Task: estimate the r2SCAN result for Rb2PtO2 (space group #71) (no spin).
Answer: computed band gap 1.73 eV

Task: estimate the r2SCAN result for KTcTlH9 (space group #156).
Answer: volume 12.2 Å³ per atom

Task: estimate the r2SCAN+U result for Mn3GeO5 (space group #21).
Answer: density 4.22 g/cm³ and energy above competing phases 77 meV/atom

Task: estimate the r2SCAN result for LiCu3HfSe4 (space group P-43m).
Answer: energy of formation -0.82 eV per atom

Task: estimate the r2SCAN+U+rVV10 result for KMnWBr6 (space group #8).
Answer: volume 31.8 Å³ per atom

Task: estimate the HSE06 result for K2FeH5 (space group #8).
Answer: computed least direct gap 2.79 eV

Q: What does r2SCAN give for LiCuCl2 (space group #194)?
A: The computed band gap is 3.24 eV.

Q: What does r2SCAN give for CaY2Al3Si3 (space group P-62m)?
A: The energy of formation is -0.57 eV per atom.

Task: estimate the r2SCAN+rVV10 result for AgSn3Te4 (space group #221).
Answer: net moment 0.00 μB per atom

Q: What does HSE06 give for Ag3NbO4 (space group #13)?
A: The computed band gap is 1.80 eV.

Task: estimate the r2SCAN+rVV10, from the Fermi surface result for ThCCl (space group #12).
Answer: mean plasma frequency 3.01 eV

Q: What does r2SCAN give for GdMo4C4 (space group #87)?
A: The energy of formation is -0.26 eV per atom.